Task: estimate the r²SCAN on r²SCAN+rVV10 geometries result for a free-standing (001) film of 6 cation layers cut from polar orthorhombic (Pca21) ZrO2 (polar axis c, 1×2 cell, with 2 × (OH⁻ added on the positive face and H⁺ added on the negative face), doped with 2 Dy for Zr and 1 O vacancy per 53 Å² cell, dopants in the outermost cation layer at the polarization's positive face) (remark: not checked against measurements; includes a lasting rearrangement of the host).
Answer: Dy incorporation energy per Dy (bixbyite Dy2O3 in, monoclinic ZrO2 out) -0.216 eV per Dy